DFT results

## Ni₃Al (Cmmm)
DFT (LDA) results
electronic density of states near the Fermi level (within about 0.2 eV): 0.877 states/eV per atom
ΔE (vs. Pm3̄m phase): 71.60 meV/atom